Q: What does a learned potential, on a structure that the potential relaxed and DFT didn't give for K4Au3 in P63/m?
A: The mean atomic volume of the structure optimised with a machine-learned potential and not with DFT is 36.41 Å3/atom, the energy of formation ΔE_f from a machine-learned interatomic potential at the geometry optimized with that potential rather than DFT is -0.063 eV per atom and the MLIP energy above competing phases (MLIP-relaxed structure, no DFT relaxation) is 73 meV per atom.

Task: estimate the a learned potential, at 300 K with vibrations, on a structure that the potential relaxed and DFT didn't result for cubic La4Te3 (lanthanum telluride) in I-43d, #220.
Answer: mean atomic volume at room temperature from a machine-learned force field with lattice vibrations 31.14 Å3/atom

Q: What does r2SCAN+rVV10 give for cubic rubidium telluride?
A: The D_calc is 3.26 g/cm3, the E_compound − E_competing phases is 8 meV per atom and the E_coh per atom is 2.58 eV per atom.
As measured, Rb2Te (phase not stated) has a density of 3.62 g/cm³ (pycnometric).

Task: estimate the DFT-r2SCAN result for orthorhombic VW2B4 (vanadium tungsten boride) in Immm, #71.
Answer: volume per atom 9 Å3/atom

Task: estimate the r2SCAN+rVV10 result for orthorhombic Zn2NCl in Pna21, #33.
Answer: formation energy per atom -0.7 eV per atom

Task: estimate the DFT-HSE06 result for orthorhombic niobyl phosphate.
Answer: calculated minimum direct energy gap 3.76 eV

Q: What does DFT-r2SCAN give for LiTl4F5 in I4/m?
A: The volume per atom is 18 Å3/atom.

Task: estimate the DFT-r2SCAN result for fluorite-type LaH2 in Fm-3m.
Answer: formation energy per atom -0.7 eV per atom
In the lab, it shows a formation enthalpy of -48.3 kcal/mol (298 K).